Computed values

DFT-PBE run on AgAl intermetallic (space group No. 141), (001) facet, 6.3 Å thick film finished: surface energy σ = 0.9 J m-2
EAM (force field) run on TiAg3 (space group Pm-3m), (111) surface, 4.7 Å film finished: surface energy σ = 1.0 J m-2